DFT results

Calculations on the (110) face of chalcopyrite copper indium ditelluride (top layer Te, then CuIn, from the bulk band edges) with r²SCAN+rVV10 yield an ionization potential of 4.77 eV.
With r2SCAN meta-GGA, we obtain for the (101) surface of SrCuSF (P4/nmm) (ending in S over CuF, from the bulk band edges) an ionization potential of 4.29 eV.
Calculations on the (10-1) face of monoclinic Ca2 Nb1 O6 Rh1 (P21/c) (top layer 2 O, then O, from the bulk band edges) with HSE06 hybrid DFT yield an ionization potential of 5.83 eV.
Calculations on the (110) face of orthorhombic Cu1 Ga1 S1 Te1 (I212121) (top layer CuGaTe2, then CuGaS2, from the bulk band edges) with HSE06 hybrid DFT yield an ionization potential of 5.45 eV.
With r2SCAN meta-GGA, we obtain for the (010) face of orthorhombic Ca2 O7 Ru2 (Ima2) (top layer a half layer of O, then a half layer of Ca2Ru2, a half layer of O and O, from the bulk band edges) an ionization potential of 5.55 eV.
Calculations on the (11-1) face of monoclinic F2 Mn1 O1 (P21/c) (top layer F, then F and MnF, from the bulk band edges) with r2SCAN meta-GGA yield an ionization potential of 6.21 eV.
With HSE06 hybrid DFT, we obtain for the (111) surface of LaCu2O4 (C2/c) (ending in O over LaO, from the bulk band edges) an ionization potential of 5.75 eV.
With r2SCAN meta-GGA, we obtain for the (21-31) face of rhombohedral O12 Y6 Zr1 (R-3) (top layer 2 O (out of 3 O), then O, 2 O, Y, Y, Y2Zr, Y, Y, 2 O, O, 3 O and 3 O, from the bulk band edges) an ionization potential of 5.84 eV.